Calculated properties

Q: What does DFT-PBEsol give for tetragonal (P42/nmc) ZrO2 with Ti on 6.25% of the cation sites (clamped to the polar phase's (111) plane at +1% biaxial strain, in its own lowest orientation, one quasi-random Zr30Ti2O64 cell) (remark: not checked against measurements)?
A: The min(apc, bpc, cpc) is 5.058 Å, the intermediate edge length of the pseudocubic cell is 5.073 Å and the length of the longest pseudocubic cell edge is 5.210 Å.

Task: estimate the r2SCAN+rVV10 on rev-vdW-DF2 geometries result for an ordered monolayer of the carboxylic acid C11H5F17O2 (R-COOH → RCOO* + H*, R = 1H,1H,2H,2H-perfluorodecyl, H* on a surface anion) on bare (-111) surface of the monoclinic polymorph of HfO2 (remark: this kind of calculation missed its lab check).
Answer: optimal packing density in terms of energy per molecule, comparing 2.29 and 3.44 2.29 molecules/nm²

Task: estimate the rev-vdW-DF2 with HSE06 band edges result for Ga on B's site in cubic BAs [F-43m] (with the pure elements as reservoirs) (remark: not checked against measurements).
Answer: defect formation enthalpy with the Fermi energy at midgap 1.19 eV and ground-state defect charge for EF − EV = Eg/2 0.00 e

Task: estimate the hybrid DFT (HSE06) result for substitutional Sn on the Ca site (Sn_Ca) in fluorite calcium fluoride (remark: the host's gap may be too narrow).
Answer: (3−/4−) level relative to the valence band maximum 9.11 eV and (3−/4−) level's depth below the conduction band minimum 0.33 eV

Q: What does DFT (r2SCAN) give for the H_i-N_i defect pair in Mo (molybdenum) [Im-3m, No. 229] (108-site supercell) (remark: not checked against measurements; the interaction reaches far, so further shells and periodic images may matter; only an order of magnitude, with no vibrational entropy)?
A: The equilibrium log₁₀[c_pair/(c1 c2)] in dilute solution at 100 °C (c1 and c2 for unpaired atoms, all concentrations per host atom) is 1.7 and the equilibrium log₁₀[c_pair/(c1 c2)] in dilute solution at 400 °C (c1 and c2 for unpaired atoms, all concentrations per host atom) is 1.2.

Q: What does ωB97M-V//ωB97X-D3(BJ) give for the gas-phase dissociative electron attachment e⁻ + Sn(OMe)3 → Sn(OMe)2 + OCH3⁻ (remark: not checked against measurements)?
A: The thermochemical threshold at 0 K is -0.32 eV.

Q: What does ωB97M-V//ωB97X-D3(BJ) give for gas-phase bond cleavage in CrOCl4⁻ yielding CrOCl3 + Cl⁻ (remark: not checked against measurements)?
A: The E_diss at 0 K is 2.26 eV.

Task: estimate the ωB97M-V/C-PCM//B3LYP-D4 result for the Si-N bond-breaking reaction in wet etching of silicon nitride (modeled as a Si(NH2)3-NH2 cluster) by aqueous OH⁻ with N(CH3)4⁺ (3 further explicit waters, etchant at 1 mol/L, its parts already together, associative path) (remark: this method missed its lab check; ωB97M-V's Si-N barriers are far below those from measured etch rates).
Answer: Δ‡G at 25 °C (greatest increase from the reactants or any preceding local minimum) 62.0 kJ mol⁻¹ and log10 of the pseudo-first-order Eyring rate constant per bond in s⁻¹ at 25 °C and 1 mol/L preassociated etchant 1.9

Q: What does HSE06 on r2SCAN+rVV10 geometries give for the tetragonal P42/nmc phase of Hf0.5Zr0.5O2 with Y (6.25% of cation sites) and Gd (6.25% of cation sites), charge-balanced by vacancies on 3.12% of the O sublattice (stress-free, one quasi-random Hf14Zr14Y2Gd2O62 cell) (remark: the same calculation in r2SCAN+rVV10 missed its lab check; the tetragonal cell is distorted, and is tetragonal only on average; nearer to cubic than to tetragonal)?
A: The relative energy (polar Pca2_1 phase = 0) is -20.5 meV per formula unit.

Task: estimate the DFT (r2SCAN) result for a Zn atom (bonded to 4 O at 1.92 to 2.00 Å) in amorphous Ga-Zn mixed oxide with a molar Ga-to-Zn ratio of 1:2 (defect-free, quenched sample 2) (remark: such values missed their lab check; a learned potential made the glass).
Answer: nuclear quadrupole coupling constant C_Q of ⁶⁷Zn 16.8 MHz and EFG asymmetry parameter η 0.75

Q: What does ωB97M-V//r2SCAN+rVV10 give for 2,2,6,6-tetramethyl-3,5-heptanedione (enol) adsorbed on α-cristobalite SiO2(101) with 2.4 OSiMe3 and 2.4 OH per nm² (coverage 0.61 per nm², intact) (remark: not checked against measurements; one of several forms of this termination)?
A: The adsorption energy, defined as E(adsorbate/surface) − E(surface) − E(free adsorbate) is -0.92 eV.

Q: What does binary-encounter-Bethe (BEB) theory on Hartree-Fock orbitals with an ωB97M-V threshold give for gaseous CoHCl (name: chlorohydridocobalt) (remark: not checked against measurements; Hartree-Fock's electronic state may differ from DFT's)?
A: The maximum total ionisation cross section by electron impact is 6.79 Å² and the peak position of the electron-impact ionization cross section is 71 eV.

Task: estimate the hybrid DFT (HSE06) result for As on C's site next to N on C's site in C [Fd-3m] (in its lowest form at each charge) (remark: the pair may not be bound).
Answer: charge-state +2 relaxation volume, Fermi level pinned to the valence band edge 10.6 Å^3, relaxation volume for q = +2, EF at the CBM 12.3 Å^3, ∂E^f/∂ε_biax, (001) plane, tensile ε > 0, q = +2, EF = VBM -549 meV/%, dE_f/dε for uniaxial stress ∥ [110] (ε > 0 in tension, q = +2, EF = E_VBM, min. over orientations) -282 meV/% and max. dE_f/dε over orientations (uniaxial stress ∥ [110], tensile ε > 0, q = +2, EF = E_VBM) -261 meV/%

Q: What does r2SCAN-D4/SMD//B3LYP-D4 with 12 explicit outer waters give for the aqueous half-reaction [CrO3F]⁻ + 2 H2O + 3 H⁺ + 3 e⁻ ⇌ [CrF(OH)3(H2O)2]⁻ (remark: the method's mean absolute error on like measurements is 0.30 V)?
A: The standard potential E° vs. SHE is 0.83 V.

Task: estimate the rev-vdW-DF2//r2SCAN+rVV10 result for an inhibitor layer of hexanethiol (bound by HexSH → C6H13S* + ½ H2) on bare TiN(100) (1.78 nm² cell) (remark: r2SCAN+rVV10 missed its lab check on layers' densities and losses; its electronic state is in doubt).
Answer: differential adsorption reaction energy per molecule, 5.6 → 6.2 molecules/nm² (negative = exothermic) 0.60 eV

Task: estimate the hybrid DFT (HSE06) result for HgPt2Se3 [P-3m1] (r2SCAN structure) (remark: this method found a gap on its coarse mesh, which may be false).
Answer: ρ₀λ product along a (constant mean free path approximation) 73.3 ×10⁻¹⁶ Ω m², product of bulk resistivity and electron mean free path for current along c, with constant mean free path 106 ×10⁻¹⁶ Ω m² and ρλ product (constant mean free path, from the direction-averaged conductivity) 81.7 ×10⁻¹⁶ Ω m²

Task: estimate the LAK + Boltzmann transport with a constant mean free path result for MoSi2-type Au2Al (r2SCAN structure) (remark: the same calculation in r2SCAN missed its lab check; the lattice has imaginary phonons at 295 K in one or more functionals).
Answer: ordinary Hall coefficient for B ∥ a and ωcτ ≪ 1 at 295 K (RH < 0 for electrons) 1.77 ×10⁻¹⁰ m³/C, ordinary Hall coefficient R0 in the low-field limit (T = 295 K, H ∥ c, negative for electrons) 1.51 ×10⁻¹⁰ m³/C and low-field ordinary Hall constant at 295 K, averaged over field directions (positive if hole-like) 1.68 ×10⁻¹⁰ m³/C

Q: What does HSE06 on r2SCAN geometries give for an O atom (bonded to 2 In and 2 Zn at 1.96 to 2.42 Å) in amorphous InGaZnO4 (defect-free, quenched sample 3) (remark: such values missed their lab check; a learned potential made the glass)?
A: The ¹⁷O QCC (C_Q) is 3.27 MHz.

Q: What does ωB97M-V//PBE0-D3(BJ) give for gaseous RuF6?
A: The spin-state splitting EBS-singlet − E_triplet is 28.8 kJ mol⁻¹.

Q: What does DD-r2SCAN give for substitutional Y on the La site (Y_La) in A-lanthana (in its lowest form at each charge) (remark: the supercell may bias an open shell's anisotropy; not checked against measurements)?
A: The ∂E^f/∂ε_biax, (001) plane, tensile ε > 0, q = -1, EF = VBM is -4 meV/%, the dE_f/dε for uniaxial stress ∥ [100] (ε > 0 in tension, q = -1, EF = E_VBM, min. over orientations) is -10 meV/% and the max. dE_f/dε over orientations (uniaxial stress ∥ [100], tensile ε > 0, q = -1, EF = E_VBM) is 4 meV/%.

Task: estimate the RPBE ΔSCF on r2SCAN+rVV10 geometries result for a Ti atom (bonded to 4 I, and to 2 Ru and 2 Al of the surface) of intact adsorbed TiI4 on bare RuAl(110) (coverage 1.00 per nm²) (remark: not checked against measurements; partly dissociated, with a bond stretched by over 18%; at best metastable, as a reacted form is lower; less sure for a transition metal in a compound).
Answer: core-level Ti 2p3/2 binding-energy shift (relative to Ti bonded to 4 I in gaseous titanium tetraiodide, after adding the adsorbate-free surface's work function) -3.85 eV

Q: What does scalar-relativistic r2SCAN give for an isolated system of two neutral yttrium atoms (lowest electronic state found, spin-unrestricted)?
A: The ⟨S²⟩ at 0.3 Å is 0.00, the ⟨S²⟩ at 0.35 Å is 0.00, the ⟨S²⟩ at 0.4 Å is 0.00, the ⟨S²⟩ at 0.45 Å is 0.00, the ⟨S²⟩ at 0.5 Å is 2.01 and the ⟨S²⟩ at 0.6 Å is 2.00.

Task: estimate the DFT (r2SCAN) result for a Ga atom (bonded to 4 O; 2.30 Å from the defect) at an O vacancy holding one H (charge -1; as H on metal; the missing O was bonded to 2 Ga and 1 Zn; nearest metals Zn at 1.2 Å, Ga at 1.8 Å, Ga at 2.2 Å, Zn at 3.1 Å and Zn at 3.6 Å) in amorphous indium gallium zinc oxide with an atomic ratio of In:Ga:Zn = 1:3:2 (remark: such values missed their lab check; a learned potential made the glass; metals trap two of the electrons, and in HSE06 such forms are almost never as stable as charge +1; includes a lasting rearrangement of the glass).
Answer: ⁷¹Ga NMR quadrupolar coupling parameter C_Q 13.7 MHz and EFG asymmetry parameter η 0.47

Q: What does harmonic transition-state theory on rev-vdW-DF2 give for the reaction HCl* + O* → OH* + Cl* on Si-terminated C54-TiSi2(111) (remark: this method missed its lab check on barriers)?
A: The log10 of the backward rate constant in site⁻¹ s⁻¹ at 300 °C and unit coverages is 9.7.